Computed values

## CaSi2, (11-20) film, about 8 Å thick, with Y for the outermost Ca
DFT (PBE) results
mean density of states in a window of roughly ±0.2 eV centred on E_F: 0.499 states/eV per atom

## AlCu (P4/mmm), (110) surface, 3.9 Å film
DFT (PBE) results
mean density of states in a window of roughly ±0.2 eV centred on E_F: 0.372 states/eV per atom

## monoclinic Al5Co2Rh3(1 0 0) (C2/m), film thickness 6.0 Å
r2SCAN meta-GGA results
mean density of states in a window of roughly ±0.2 eV centred on E_F: 0.548 states/eV per atom

## L10 FePt (P4/mmm), (110) surface, 5.7 Å film
DFT (PBE) results
mean density of states in a window of roughly ±0.2 eV centred on E_F: 0.989 states/eV per atom
maximum site-projected spin moment: 3.070 Bohr magnetons

## hexagonal CoRh(11-20) (P-6m2), film thickness 8.0 Å
DFT (PBE) results
mean density of states in a window of roughly ±0.2 eV centred on E_F: 1.400 states/eV per atom
spin polarisation in the vicinity of the Fermi level: -31.82 %
maximum site-projected spin moment: 2.066 Bohr magnetons

## orthorhombic NiPdCoFe3 (Amm2)
DFT-LDA results
mean density of states in a window of roughly ±0.2 eV centred on E_F: 0.903 states/eV per atom
spin polarisation in the vicinity of the Fermi level: -46.12 %
maximum site-projected spin moment: 2.698 Bohr magnetons

## lautite (CuAsS), (0 1 0)-oriented surface, film thickness 7.5 Å
rSCAN results
mean density of states in a window of roughly ±0.2 eV centred on E_F: 0.283 states/eV per atom

## VTaO4 (Cmmm)
r2SCAN meta-GGA results
mean density of states in a window of roughly ±0.2 eV centred on E_F: 0.378 states/eV per atom
spin polarisation in the vicinity of the Fermi level: 99.88 %
maximum site-projected spin moment: 1.790 Bohr magnetons